Formula, Symmetry, Method, Remark, Result
orthorhombic AlIn2CoO6, "Amm2, orthorhombic", r²SCAN, the magnetic order is undecided, net spin moment 0.00 Bohr magnetons per atom
rhombohedral InFeNiO4, "R3m, rhombohedral", r2SCAN+U, -, mass per unit volume 6.20 g/cm³
triclinic SnAl2ZnO6, "P1, triclinic", r2SCAN+rVV10, -, mass per unit volume 5.44 g/cm³; decomposition energy (negative if stable) 66 meV atom⁻¹; E_coh 5.56 eV/atom
monoclinic WRuO4, "P2/c, monoclinic", r2SCAN+rVV10, -, mass per unit volume 8.99 g/cm³; E_coh 6.15 eV/atom; density of states at the Fermi level 0.175 per eV per atom